Task: estimate the r²SCAN+U result for NiCo2MnO6 in R3.
Answer: bulk modulus 219 GPa

Task: estimate the DFT (r2SCAN) result for orthorhombic Ta2MgS4 in Pnnm, no. 58.
Answer: bulk modulus 99 GPa

Task: estimate the DFT (PBE) result for CsCl-type InY.
Answer: bulk modulus 57 GPa

Q: What does DFT (r2SCAN) give for perovskite-type Rh3LuB?
A: The bulk modulus is 204 GPa.

Q: What does DFT (r2SCAN) give for hexagonal ZnLuGe in P6_3/mmc, no. 194?
A: The bulk modulus is 89 GPa.

Task: estimate the r²SCAN+U result for orthorhombic Mn2O4H in Ima2, no. 46.
Answer: bulk modulus 88 GPa

Q: What does DFT (r2SCAN) give for tetragonal Al5Os3 in P4/mmm, no. 123?
A: The bulk modulus is 214 GPa.

Q: What does DFT (r2SCAN) give for hexagonal Al3BeHf2 in P6_3/mmc, no. 194?
A: The bulk modulus is 128 GPa.

Q: What does DFT (r2SCAN) give for tetragonal AlInTeO6 in P4_2nm, no. 102?
A: The bulk modulus is 204 GPa.

Task: estimate the DFT (r2SCAN) result for hexagonal Cu6LaSr2 in P6/mmm, no. 191.
Answer: bulk modulus 57 GPa

Q: What does DFT (r2SCAN) give for hexagonal CuYP in P6_3/mmc, no. 194?
A: The bulk modulus is 118 GPa.

Task: estimate the r²SCAN+rVV10 result for cubic Nd4C6H3 in I-43d, no. 220.
Answer: bulk modulus 112 GPa